Computed values

Q: What does rev-vdW-DF2 give for the band of the bend of OH bonded to Si (mixed with the Si-O stretch of OH bonded to Si; motion of the slab's own bonds; one mode per cell) at the reacting site after the step H2O(g) → OH* + H* (at two bonded surface atoms (bare Si and bare Si)) on H/Si(110) (H-capped everywhere but the reacting site) (cell covering 1.3 square nanometres) (remark: the product may have lower forms)?
A: The harmonic vibrational wavenumber ν̃ is 870 cm-1.

Task: estimate the DFT-PBEsol result for the band of the C-H stretch of CH bonded to two C and O (one mode per cell) at the reacting site after the step O-SiMe3* + AlMe2(OiPr) → O-AlMe(OiPr)* + SiMe4 (earlier: SiMe3(NMe2) binds at O-H and loses NMe2 as HNMe2) on α-cristobalite SiO2(101) with a single-silanol density of 4.9 nm⁻² (cell covering 1.6 square nanometres) (remark: such values missed their lab check in r2SCAN+rVV10; the product may have lower forms).
Answer: harmonic vibrational wavenumber ν̃ 2887 cm-1